| compound | symmetry | method | calculated E_g [eV] | experiment |
|---|---|---|---|---|
| VAs2O4 | P42/mbc, no. 135 | hybrid DFT (HSE06) | 1.8 | - |
| MoTl2O6 | P21/c, no. 14 | DFT (r2SCAN) | 1.2 | - |
| CdCu2SiS4 | I-42m, no. 121 | hybrid DFT (HSE06) | 2.4 | CdCu2SiS4 (orthorhombic, Pmn21): band gap = 2.45 eV |
| HfPdO2 | R-3m, no. 166 | DFT (r2SCAN) | 0.2 | - |
| 2H-tungsten(IV) selenide | P63/mmc, no. 194 | G0W0 with spin-orbit coupling | 1.4 | band gap = 1.2 eV (layer-type) |
| Cd19Hg20Au8Pd14S14 | P-4m2, no. 115 | r²SCAN+rVV10 | 0.0 | - |
| Nb3Ba3HO8 | C2/m, no. 12 | hybrid DFT (HSE06) | 0.0 | - |
| CsSrSb | P4/nmm | an optimally tuned hybrid with spin-orbit coupling | 2.4 | - |
| OsAlO4 | P-421m, no. 113 | hybrid DFT (HSE06) | 1.5 | - |
| LTO lanthanum copper oxide | - | hybrid DFT (HSE06) | 3.3 | - |
| GaZnCuS3 | P21, no. 4 | DFT (r2SCAN) | 1.6 | - |
| bixbyite diindium trioxide | Ia-3, no. 206 | r²SCANh | 2.5 | band gap = 2.8 eV (indirect) |
| ZnGaPO | P21/c | r²SCAN+rVV10 | 1.9 | - |
| VO (vanadium(II) oxide) | R-3m, no. 166 | hybrid DFT (HSE06) | 2.7 | - |
| MnAs2Te4 | R-3m, no. 166 | hybrid DFT (HSE06) | 0.6 | - |
| Pd7Se2 | P21/c | DFT (r2SCAN) | 0.0 | - |